Calculated properties

Calculations on monoclinic CsAuH$_4$ (C2/c, No. 15) with DFT-r2SCAN yield an effective hole mass along a direction tilted 8° from the normal to the b–c plane of 0.69 m_0, a hole effective mass at 8 degrees from the crystallographic c direction of 2.2 m_0 and a b-axis hole effective mass of 2.4 m_0.